First-principles data

Calculations on an O atom (bonded to 1 In and 3 Zn; 3.12 Å from the defect) (the higher in coupling of 2 such) at an O vacancy (charge 0; the missing O was bonded to 3 In; nearest metals In at 1.8 Å, In at 1.9 Å, In at 2.3 Å, Zn at 3.1 Å and Zn at 3.2 Å) in amorphous In-Zn-O with In:Zn = 1:5 with r2SCAN (remark: such values missed their lab check; a learned potential made the glass; the sign means little, as η is near 1) yield a ¹⁷O C_Q of 2.51 MHz and a quadrupolar asymmetry of 0.96.
With r2SCAN, we obtain for an O atom (bonded to 4 Zn; 3.39 Å from the defect) at an O vacancy (charge 0; the missing O was bonded to 1 Ga and 2 Zn; nearest metals Ga at 1.5 Å, Zn at 1.6 Å, Zn at 2.0 Å, Ga at 3.1 Å and Zn at 3.6 Å) in amorphous Ga-Zn-O with Ga:Zn = 1:2 (remark: such values missed their lab check; a learned potential made the glass) a ¹⁷O C_Q of 2.31 MHz and a quadrupolar asymmetry of 0.09.
With r2SCAN+rVV10, we obtain for a surface Al atom (bonded to 6 Ru and 3 Al, and to Cl of the adsorbate; level with the adsorbate-free surface's top heavy atom; one of 2 alike) beside reacted WCl5 (split into Cl3W (on Al and Ru) and 2 × Cl (on Al and Ru)) on clean RuAl(110) (coverage 1.00 × 10¹⁴ cm⁻²) (remark: other products may be lower) an Al-Ru bond length (min) of 2.52 angstrom, an Al-Ru bond length (max) of 2.70 angstrom, a d_min(Al–Al) of 2.88 angstrom, a largest bond length d(Al–Al) of 3.00 angstrom and an interatomic distance of the Al-Cl bond (substrate to adsorbate) of 2.44 angstrom.
With r2SCAN+rVV10, we obtain for the reaction Si-H + HF → Si-F + H2 of one molecule with one Si-H bond in amorphous silicon nitride with 20 at.% incorporated H (SiN:H, simulated as Si44N62H26) (one representative site, reacting bond 1.47 Å, attacked Si coordinated by H (1.47 Å) and 3 N (1.74, 1.75, 1.77 Å), leaving H by 1 Si) (remark: barely checked against measurements; the glass is a bond-switching model; probably about 0.2 eV too low, to judge by coupled cluster on molecules) an ETS (vs. free gas + empty glass) of 1.18 eV and an Ea (from the molecule's lowest state next to the bond) of 1.97 eV.
With PBEsol, we obtain for nitrogen in an interstitial position in zinc-blende aluminium arsenide in F-43m (ground-state configuration along the migration path) (remark: not checked against measurements) a lowest principal value of the elastic dipole tensor for q = -1, EF = E_VBM (positive = expansive) of 0.8 eV, an intermediate principal component of the defect elastic dipole in charge state -1, Fermi energy at the valence-band maximum, positive for a defect that expands the host of 3.1 eV and a maximum principal elastic dipole, charge -1, EF − E_VBM = 0 (positive for expansion) of 7.4 eV.
With transition-state theory on HSE06-D3(BJ)//r2SCAN+rVV10, we obtain for the reaction P (adatom) + As (top layer) → P (top layer) + As (adatom) (an adatom's exchange into the top layer) on clean Si(001)-(2×1) with a top layer of As (2.36 nm² simulation cell) (remark: not checked against measurements) a log10 k (k in s⁻¹) at 400 °C of 6.1, a log10 k (k in s⁻¹) at 600 °C of 7.6, a log10 k (k in s⁻¹) at 800 °C of 8.6 and a log10 k (k in s⁻¹) at 1000 °C of 9.2.
Calculations on H interstitial in amorphous In-Zn-O (In:Zn = 5:1) (174-atom cell, configuration 3) with r2SCAN + transition-state theory (remark: a learned potential made the glass; the activation energy is too high, to judge by measurements; corrected for the glass's own relaxation) yield an activation energy for defect diffusion (charge +1, 100–400 °C) of 0.98 eV and a log10 of the diffusion pre-exponential factor D0 in cm²/s, charge state +1, 100 to 400 °C of -2.0.
With HSE06, we obtain for the complex formed by a silicon vacancy defect and a nitrogen vacancy defect in Si2N2O (disilicon dinitride oxide) in Cmc2_1 (charge 0, spin 1/2, about C1 symmetry, nucleus: O with 2 Si at 1.62 to 1.63 Å, 2.67 Å from the atom with the most spin) a site-projected net spin of p character (PAW sphere) of 0.029 electrons.
Calculations on the aqueous cleavage of the Si-N bond of Si(CH3)(NH2)2-NHSiH3 (a cluster model of SiCN) by H3PO4 (3 further explicit waters, etchant at 1 mol/L, associative path) with LC-ωPBE-D3(BJ)/SMD//B3LYP-D4 (remark: this method missed its lab check) yield a relative Gibbs energy of the pre-reactive complex (25 °C, separated reactants as zero) of -21.0 kJ/mol, a G(TS1) − G(separated reactants) for Si–O formation at 25 °C of 5.0 kJ/mol, a ΔG(INT1, adduct) at 25 °C relative to separated reactants of -37.3 kJ/mol, a ΔG(TS2, 2 H transfers) vs. separated reactants at 25 °C of -31.5 kJ/mol, a ΔG(separated reactants → adduct Int2) at 25 °C of -70.3 kJ/mol and a ΔG(separated reactants → TS3) at 25 °C with 2 H transfers in TS3 of -16.0 kJ/mol.
Calculations on SiF4 on the silicon-terminated (021) surface of C49-phase TiSi2 (lattice parameters a < c < b) with r2SCAN+rVV10//rev-vdW-DF2 (remark: the same calculation in rev-vdW-DF2 missed its lab check) yield an adsorption energy (negative values indicate binding) of -0.22 eV and an E_form (ref. HF(g), SiH4(g), H2(g)) of -5.76 eV.
Calculations on the first transition state in the aqueous cleavage of the Si-Ge bond of Si(OSiH3)3-GeH3 (a cluster model of SiGe under its native oxide) by HF2⁻ (3 further explicit waters, etchant at 1 mol/L, associative path; at this point: Si-F forms) with B3LYP-D4/C-PCM yield a d(Si–Ge) for the bond to the leaving group of 2.371 angstrom, an imaginary frequency magnitude of 80 cm-1, an internuclear distance of the nascent Si–F bond of 2.251 angstrom and an angle of the bond being formed to the leaving-group bond of 77 degrees.
With a collision-limit estimate on ωB97M-V//PBE0-D3(BJ), we obtain for the gas-phase reaction InMe(NH2)2 → In(NH2)2 + Me (remark: not checked against measurements) a log10 k∞ (s⁻¹), upper bound, 200 °C of -12.4, a log10 k∞ (s⁻¹), upper bound, 300 °C of -7.2 and a log10 k∞ (s⁻¹), upper bound, 400 °C of -3.5.
With r2SCAN+rVV10, we obtain for a slab model of the tetragonal ZrO2 (101) surface (P42/nmc, free-standing, 5 cation layers) (indexing cell: 3.6 × 3.6 × 5.2 Å, surface substitution: O → 2 Cl, count on each face: 1 per 45 Å² cell) (remark: not checked against measurements) a mean bond length in cation plane 1 from each surface, averaged over both sides of 2.177 angstrom, a mean bond length in cation plane 2 from each surface, averaged over both sides of 2.157 angstrom and a mean bond length in cation plane 3 from each surface, averaged over both sides of 2.159 angstrom.
Calculations on MgO in the rock-salt structure with Ca occupying 4 of the 16 Mg sites in the cell (single-domain crystal at 0 K modeled by one zero-stress SQS, strain held fixed, space group P1, pseudocubic lattice constants a ≤ b ≤ c) with PBEsol (remark: the same calculation in r2SCAN+rVV10 missed its lab check; r2SCAN+rVV10 misses the rise in permittivity seen in real (Be,Mg)O films) yield a lowest principal static dielectric constant of 13.5, a second-largest eigenvalue of the total (electronic + ionic) dielectric tensor of 14.8 and a max. principal static k-value of 16.3.
With r2SCAN molecular dynamics, we obtain for one impact of a neutral 15 eV He atom on pristine W(100) (incident along the normal, on a line that passes 0.19 Å from W 1.5 Å below the top and 0.21 Å from W 4.7 Å below the top, slab at 0 K, depths below the host's highest atom, negative above it) (remark: one trajectory, not a mean) a rise in potential energy 0.5 fs into the simulation of 0.11 eV, a rise in potential energy 2.9 fs into the simulation of 0.36 eV, a rise in potential energy 5.4 fs into the simulation of 0.97 eV, a rise in potential energy 7.9 fs into the simulation of 2.23 eV, a rise in potential energy 10.6 fs into the simulation of 4.06 eV and a rise in potential energy 14.2 fs into the simulation of 13.96 eV.
Calculations on a Ga atom (with a share of the trapped electrons; neighbours O at 1.86, 1.87 and 1.93 Å; nearest metal Ga at 2.39 Å; 2.81 Å from the defect) at interstitial H (charge -1; as a hydroxyl; nearest metals Ga at 2.5 Å, Ga at 2.5 Å, Ga at 2.8 Å, Ga at 3.0 Å and Ga at 3.0 Å) in amorphous Ga2O3 with LAK on r2SCAN geometries (remark: such values missed their lab check; a learned potential made the glass; metals trap two of the electrons, and in HSE06 such forms are almost never as stable as charge +1; includes a lasting rearrangement of the glass) yield a ⁷¹Ga quadrupole coupling C_Q (eQV_zz/h) of -29.8 MHz and a quadrupolar asymmetry of 0.64.